DFT results

formula  space group  system  method  surface energy [J/m2]
(001)-oriented Y$_2$Ru$_2$Si$_2$C surface  C2/m  Si termination above Ru  r²SCAN  2.01
(01-12)-oriented indium triphosphide surface  R-3m  2 P termination above P  r²SCAN  0.85
(0001)-oriented BiHfSbO$_6$ surface  P-31c  a half layer of Bi termination above 3 O  r²SCAN  0.62
(100)-oriented MgCu4Sn-type LaMgNi$_4$ surface  -  a half layer of Mg termination above 2 Ni  r²SCAN  1.41
(0001)-oriented La$_2$Al$_2$I surface  P6$_3$/mmc  a half layer of I termination above La  r²SCAN+rVV10  0.60
(100)-oriented Fe$_5$CoGe$_6$ surface  P2/m  a half layer of Fe termination above FeGe$_3$  r²SCAN  1.49
(100)-oriented trirutile Cr$_2$WO$_6$ surface  -  3 O termination above Cr$_2$W  r²SCAN+U  1.55
Te2SO7  Pmn21  (010) surface, ending in O over S (out of SO2), 2 O (out of SO2), O and 2 Te  r²SCAN+rVV10  0.50
(010)-oriented dicopper oxide surface  Cmcm  Cu termination above O  r²SCAN  0.30
(111)-oriented C$_{18}$H$_{32}$MnN$_2$O$_8$P$_2$ surface  P-1  a half layer of H termination above H  r²SCAN+rVV10  0.16
(100)-oriented Zr$_3$P surface  P4$_2$/n  Zr termination above P  r²SCAN  1.96
(100)-oriented elpasolite Cs$_2$NaInF$_6$ surface  -  a half layer of Cs termination above F  r²SCAN  0.40